DFT results

| Compound | Space group | Case | Method | Result |
|---|---|---|---|---|
| Ti₃NbGe₅Si₃ | No. 3 | neutral Nb on the Ge site (Nb_Ge) (next to 8 Ge, 2 Nb, 1 Si and 3 Ti), 36-atom cell | r²SCAN | average nearest-neighbor outward relaxation at the defect site -0.012 angstrom; maximum host-atom displacement Δr_max 0.142 angstrom |
| IrSn | No. 164 | Mo at the Sn position (Mo_Sn), 1 in 18 | r²SCAN+rVV10 | DOS within ~0.4 eV of EF 0.398 states/eV per atom |
| (101̄0)-oriented Zr₃Ti₃SiAs₂ surface | No. 189 | 6.0 Å film | GGA-PBEsol | DOS within ~0.2 eV of EF 1.230 states/eV per atom |
| Ti₅Sb₃ | - | slab cut parallel to the (101) plane, about 7 Å thick, with Nb for the outermost Ti | HSE | work function 4.06 eV |
| HfFe₅B₂ | No. 71 | Cl at the B position (Cl_B), 25% Cl | HSE | cell spin magnetic moment 26.65 Bohr magnetons; maximum atom-resolved spin moment 2.990 Bohr magnetons |
| Ta₂VN₃ | No. 187 | O at the N position (O_N) (next to 6 Ta), 1 in 12 | r²SCAN | substitution energy E_sub -0.86 eV |
| Sr₂NiCu₃Si₂ | No. 156 | - | GGA-PBEsol | DOS within ~0.4 eV of EF 0.422 states/eV per atom |
| SrRhGa | P4/nmm | (101) surface, 3.7 Å film | PBEsol+DMFT | largest lasting magnetic moment of any d shell in the paramagnetic regime 0.017 Bohr magnetons; largest instantaneous d-shell moment m_inst 1.058 Bohr magnetons; quasiparticle mass renormalization 1.039 |